DFT results

Compound, System, Method, Remark, G(TS1) − G(separated reactants) for Si–O formation at 25 °C [kJ/mol]
the aqueous cleavage of the Si-O bond of SiF3-OSi(OH)3 (a cluster model of SiO2) by H3PO4, "1 further explicit water, etchant at 1 mol/L, associative path", ωB97M-V/C-PCM//B3LYP-D4, "this method missed its lab check; no saddle was found, so a constrained structure stands in for it", 20.1